Calculated properties

[PBE0-D3(BJ)//ωB97X-D3(BJ)] vapor-phase conversion of RhCl₃ and In(CH₃)₃ into Rh(CH₃)Cl₂ and In(CH₃)₂Cl by exchange of ligands (remark: not checked against measurements; a ground state's spin is unsure): enthalpy of reaction at 298 K = -160.3 kJ/mol
[ωB97M-V//ωB97X-D3(BJ)] vapor-phase conversion of Ta(CH₃)₃Cl₂ and GeH₄ into TaH(CH₃)₂Cl₂ and GeH₃CH₃ by exchange of ligands (remark: not checked against measurements): enthalpy of reaction at 298 K = 9.7 kJ/mol, Gibbs free energy of reaction at 100 °C and 1 bar = 1.5 kJ/mol, Gibbs free energy of reaction at 200 °C and 1 bar = -1.1 kJ/mol, Gibbs free energy of reaction at 300 °C and 1 bar = -3.7 kJ/mol, Gibbs free energy of reaction at 400 °C and 1 bar = -6.4 kJ/mol
[CCSD(T)//ωB97X-D3(BJ)] protonolysis reaction In(CH₃)₃ + CH₃CH(CH₃)OH → In(CH₃CH(CH₃)O)(CH₃)₂ + CH₄ in the gas phase: enthalpy of reaction at 298 K = -76.9 kJ/mol
[PW6B95-D3(BJ)//ωB97X-D3(BJ)] vapor-phase conversion of RuOF₄ and Al(C₂H₅)₃ into RuO(C₂H₅)F₃ and Al(C₂H₅)₂F by exchange of ligands (remark: not checked against measurements): enthalpy of reaction at 298 K = -270.5 kJ/mol
[r²SCAN-D4//ωB97X-D3(BJ)] the gas-phase oxidative addition Rh(EtCp)(CO) + HI → RhH(EtCp)I(CO) (remark: the same calculation in ωB97M-V missed its lab check on transition metals' reaction enthalpies): enthalpy of reaction at 298 K = -230.0 kJ/mol
[r²SCAN-D4//ωB97X-D3(BJ)] protolytic elimination of CH₃OH from Si(OCH₃)₂(OH)₂ + H₂O to form Si(OCH₃)(OH)₃ in the gas phase: enthalpy of reaction at 298 K = 2.5 kJ/mol
[PW6B95-D3(BJ)//ωB97X-D3(BJ)] vapor-phase conversion of IrH₃F₃ and AlH₃ into IrH₄F₂ and AlH₂F by exchange of ligands (remark: not checked against measurements; a species has a lower, rearranged form; strong spin-orbit coupling is left out; a species is a high-lying quartet, not what would really form): enthalpy of reaction at 298 K = -193.6 kJ/mol
[PBE0-D3(BJ)//ωB97X-D3(BJ)] gas-phase protolysis MoH2Cp2 + CH3CH2OH → MoH(CH3CH2O)Cp2 + H2 (remark: the same calculation in ωB97M-V missed its lab check on transition metals' reaction enthalpies): enthalpy of reaction at 298 K = 32.2 kJ/mol